Q: What does DFT (r2SCAN) give for a neutral molybdenum vacancy defect (Vac_{Mo}) (site 4 of 4) in Mo15Co in Pm-3m, no. 221 (32-atom cell, Mo-rich) (remark: doubtful)?
A: The energy of formation is 2.86 eV.

Task: estimate the HISS result for Mo3MnRu2 in P4/mmm.
Answer: near-Fermi-level density of states (DOS, window half-width ≈ 0.4 eV) 0.565 states/eV per atom, spin polarization near the Fermi level 0.68 % and maximum spin magnetic moment on a single atom 4.142 μ_B

Task: estimate the DFT (PBEsol) result for RhNi3 in Pm-3m, no. 221.
Answer: near-Fermi-level density of states (DOS, window half-width ≈ 0.2 eV) 1.739 states/eV per atom, average vF 2.339 10⁵ m/s, spin polarization near the Fermi level -42.61 %, maximum spin magnetic moment on a single atom 0.635 μ_B, E_MCA (positive: easy axis, negative: easy plane) 0.000 meV/atom and magneto-crystalline anisotropy energy (MAE) per volume (positive values favour an easy axis) 0.000 MJ/m³

Task: estimate the evGW@r2SCAN result for Sb substituting for P (site 2 of 4) in Ga3Al4P4As3 in R3m (1 in 12).
Answer: calculated maximum gap around the Fermi energy 1.905 eV and calculated electronic gap between occupied and empty levels 1.905 eV

Task: estimate the DFT (r2SCAN) result for niobium at the sulfur position (Nb_{S}) in BaMgS2O8 in R-3, no. 148 (1 in 8).
Answer: M_tot per cell 1 μ_B and maximum spin magnetic moment on a single atom 0.245 μ_B

Q: What does MS-PBEl give for the (110) surface of Pt5Ag in P4/mmm, no. 123 (9.8 Å film) (remark: doubtful: it includes the strain energy of another functional's geometry)?
A: The surface energy σ is 1.94 J/m^2.

Task: estimate the DFT (r2SCAN) result for the (100) surface of CsTlCu2Cl4 in I222, no. 23 (18.4 Å film).
Answer: electron affinity 2.55 eV

Q: What does hybrid DFT (HSE06) give for the (10-10) surface of Ca3AuIn3Ge2 in P-62m, no. 189 (19.0 Å film) (remark: doubtful)?
A: The workfunction is 3.18 eV.

Q: What does vdW-DF2 give for zinc at the aluminum position (Zn_{Al}) (site 2 of 3) in InGaAl3N5 in Cm, no. 8 (1 in 9) (remark: doubtful: it includes the strain energy of another functional's geometry)?
A: The ΔE_sub is 4.44 eV.

Q: What does optB88-vdW give for the (101) surface of Mo4BSi in P4/mcc (9.2 Å film) (remark: doubtful: it includes the strain energy of another functional's geometry)?
A: The surface energy σ is 2.62 J/m^2.

Task: estimate the DFT (r2SCAN) result for a neutral vanadium-on-gallium antisite defect (site 1 of 2) in V12Ga3Sn in Pmmm, no. 47 (32-atom cell).
Answer: average nearest-neighbor outward relaxation at the defect site -0.011 angstrom and largest displacement of a host atom 0.043 angstrom

Q: What does vdW-DF3-opt1 give for the (100) surface of HfVGe in P4/nmm, no. 129 (3.7 Å film)?
A: The near-Fermi-level density of states (DOS, window half-width ≈ 0.2 eV) is 1.267 states/eV per atom.

Q: What does DFT (r2SCAN) give for Ta2WMo in P4/mmm, no. 123?
A: The formation energy is -0.14 eV/atom.

Task: estimate the PBEsol+DMFT result for a neutral aluminum-on-manganese antisite defect (Al_{Mn}) (next to 6 Mn) in Hf2NbMn8Al in P3m1, no. 156 (36-atom cell).
Answer: largest lasting magnetic moment of any d shell in the paramagnetic regime 0.921 μ_B and maximum instantaneous local moment of a d shell 2.232 μ_B

Q: What does HISS give for the (100) surface of RbAgO2 in Cmcm, no. 63 (4.6 Å film) (remark: doubtful: it includes the strain energy of another functional's geometry)?
A: The surface energy σ is 0.14 J/m^2.

Q: What does rVV10 give for a neutral Se vacancy (site 1 of 4) in HfZr2TaSe8 in C2/m (24-atom cell)?
A: The near-Fermi-level density of states (DOS, window half-width ≈ 0.4 eV) is 0.387 states/eV per atom.